First-principles data

r-BN (R3m) | DFT (PBEsol) | electron band mass: 0.50 m_0